First-principles data

TlGaBr4 (thallium gallium bromide) (P21/c, no. 14) | DFT-HSE06 | calculated Eg^dir: 4.69 eV | calculated electronic band gap Eg with SOC included: 4.45 eV | calculated minimum direct band gap with spin-orbit coupling: 4.55 eV
Cs3Ba2US6 (C2/m) | r2SCAN+rVV10 shifted to the HSE06 gap | static refractive index n(0): 2.05 | electronic part of the relative permittivity (εel): 4.19 | optical constant n at 589 nm: 2.13 | long-wavelength Δn: 0.037 | refractive-index anisotropy at 589 nm: 0.046 | Abbe coefficient: 15
intermetallic La4Rh2Au (I-42d, no. 122) | DFT-r2SCAN | L* (CIELAB colour): 76 | a*: 4 | b* value: 0.00 | C*ab: 4
intermetallic CoPd (R-3m, no. 166) | DFT-r2SCAN | imaginary part of the interband dielectric function at 0.5 eV: 42 | imaginary part of the interband dielectric function at 0.75 eV: 39 | imaginary part of the interband dielectric function at 1 eV: 38 | imaginary part of the interband dielectric function at 1.25 eV: 40 | imaginary part of the interband dielectric function at 1.5 eV: 30 | imaginary part of the interband dielectric function at 2 eV: 22
Ba2Cu2P2Te2O13 (C2/c) | r2SCAN+U | calculated E_gap: 2.30 eV
Mg4NiZn (I4/mcm) | DFT-r2SCAN | abs(CQ) for Zn: 14.7 MHz | highest Zn NQR frequency: 4.40 MHz
intermetallic V4W3 (I4/mmm, no. 139) | DFT-r2SCAN | shear modulus μ: 46.4 GPa | Young's modulus: 131 GPa | transverse contraction ratio: 0.41 | volumetric mass density: 12.5 g/cm^3 | bulk modulus B: 243 GPa | AU: 3.0
SrLu2O4 (strontium lutetium oxide) (Cmcm, no. 63) | DFT-r2SCAN | second-order elastic constant C44: 88.4 GPa | second-order elastic constant C55: 46.0 GPa | second-order elastic constant C66: 78.8 GPa
Pd5Cu5B2 (palladium copper boride) (F-43m, no. 216) | DFT-r2SCAN | Pd–B nearest-neighbor distance: 2.14 Å | Cu–Cu nearest-neighbor distance: 2.48 Å
C15H17ClCuN2O2 (P-1) | DFT-HSE06 | calculated E_gap: 3.00 eV
intermetallic Ba3Ru4Ga4 (I-43m, no. 217) | DFT-HSE06 | calculated E_gap: 0.00 eV
Sc4PdInAl2 (R-3m) | DFT-r2SCAN | mean Sc Bader volume: 12.3 Å³ | mean Pd Bader volume: 28.1 Å³ | mean In Bader volume: 29.5 Å³ | mean Al Bader volume: 26.1 Å³
intermetallic Ag3Sn (P-6m2, no. 187) | DFT-r2SCAN | optical dielectric constant (real part, 633 nm): -21 | ε″(633 nm): 9.2
AlVWO6 (aluminum vanadium tungsten oxide) (P-31c, no. 163) | r2SCAN+U | B0: 205 GPa
La5Bi3Br (lanthanum bismuth bromide) (P63/mcm, no. 193) | r2SCAN+rVV10 | lanthanum 5d density of states at the Fermi energy per eV per lanthanum atom: 0.77 | lanthanum 4f density of states at the Fermi energy per eV per lanthanum atom: 0.084 | bismuth 6s density of states at the Fermi energy per eV per bismuth atom: 0.005 | bismuth 6p density of states at the Fermi energy per eV per bismuth atom: 0.079 | bromine 4p density of states at the Fermi energy per eV per bromine atom: 0.020
intermetallic TaCo6Zn5 (Cmmm, no. 65) | DFT-r2SCAN | density of states at the Fermi level with spin-orbit coupling: 0.46 per eV per atom | E_coh with spin-orbit coupling: 3.57 eV/atom
Nb5AlP2 (niobium aluminum phosphide) (I4/mcm, no. 140) | DFT-r2SCAN | number of electrons in occupied 4d states per Nb atom: 4.3 | mean energy of the filled niobium 4d states measured from the Fermi level: -2.71 eV | number of electrons in occupied 3p states per Al atom: 2.3 | mean energy of the filled aluminum 3p states measured from the Fermi level: -2.59 eV | number of electrons in occupied 3p states per P atom: 3.4 | mean energy of the filled phosphorus 3p states measured from the Fermi level: -5.30 eV
Ba2Te3O10 (C2/m, no. 12) | r2SCAN shifted to the HSE06 gap | static refractive index n(0): 2.08 | electronic part of the relative permittivity (εel): 4.32 | optical constant n at 589 nm: 2.16 | long-wavelength Δn: 0.020 | refractive-index anisotropy at 589 nm: 0.028 | E_onset (direct absorption, α = 1/μm): 2.68 eV
intermetallic Ca6Au2Ga (Fmmm, no. 69) | DFT-r2SCAN | hyperbolic bandwidth: 0.00 eV | average interband ε₂ between 800 and 2500 nm: 33
intermetallic Mn4NiIrAl2 (P-4m2, no. 115) | DFT-r2SCAN | product of resistivity and electron mean free path along the least favourable axis: 23.2 ×10⁻¹⁶ Ω m² | current spin polarization: -38 %
CsAgFe2I8 (P-3) | r2SCAN+U+rVV10 | Fe–I nearest-neighbor distance: 2.55 Å | Ag–I nearest-neighbor distance: 3.00 Å | Cs–I nearest-neighbor distance: 4.15 Å
Cs2TlPb2F7 (cesium thallium lead fluoride) (C2/m, no. 12) | r2SCAN shifted to the HSE06 gap | refractive index at 589 nm for light polarized along b: 1.73 | refractive index (589 nm, 23° from c): 1.75 | n (λ = 589 nm, E at 37° to a): 1.75
K5CuPoO2 (P4/mmm, no. 123) | DFT-HSE06 | calculated Eg^dir: 2.42 eV | calculated electronic band gap Eg with SOC included: 1.94 eV | calculated minimum direct band gap with spin-orbit coupling: 2.01 eV
intermetallic Y2Ni3ZnSn4 (P-4m2, no. 115) | DFT-r2SCAN | mean Y Bader volume: 16.9 Å³ | mean Ni Bader volume: 17.1 Å³ | mean Zn Bader volume: 16.4 Å³ | mean Sn Bader volume: 23.6 Å³